DFT results

PBE+D3(BJ) run on NbYSe4 in #187, cell parameters taken from ScNbSe4 finished: frequency of the lowest Γ-point optical mode (negative values denote imaginary frequencies) = 18.95 1/cm
MACE-MPA-0+D3(BJ) (machine-learned potential) run on Lu2GaScO6 in P-6m2 finished: frequency of the lowest Γ-point optical mode (negative values denote imaginary frequencies) = 68.97 1/cm
PET-OMAD-S (machine-learned potential) run on GeBiSbS4 in I-4m2 finished: frequency of the lowest Γ-point optical mode (negative values denote imaginary frequencies) = -163.7 1/cm
MACE-MPA-0+D3(BJ) (machine-learned potential) run on HgTiO2Cl2 in Pmm2 finished: frequency of the lowest Γ-point optical mode (negative values denote imaginary frequencies) = -181.5 1/cm
PET-OMat-S (machine-learned potential) run on Ge3Sn in #187 finished: frequency of the lowest Γ-point optical mode (negative values denote imaginary frequencies) = 33.09 1/cm
PBE+D3(BJ) run on BiSbSe2Te in R3m, -1.2% biaxial strain in the (0001) plane finished: frequency of the lowest Γ-point optical mode (negative values denote imaginary frequencies) = 51.00 1/cm
optB88-vdW run on 1T-NbTe2 in #164, under +3.38% shear between [1-100] and [0001] finished: frequency of the lowest Γ-point optical mode (negative values denote imaginary frequencies) = 101.5 1/cm
PET-OMat-S (machine-learned potential) run on CoYGe5 in #123 finished: frequency of the lowest Γ-point optical mode (negative values denote imaginary frequencies) = -61.49 1/cm